At the PBE+D3(BJ) level, ordered BiOBr0.25Cl0.75 (I4mm, No. 107) shows a calculated density of 7.806 g/cc, an average nearest-neighbor distance of 2.585 Å, a length of lattice vector a of 5.534 Å, a lattice constant c of 15.09 Å, an average distance between Br and its 18 nearest neighbours of 3.526 Å and an average distance between Cl and its 18 nearest neighbours of 3.492 Å.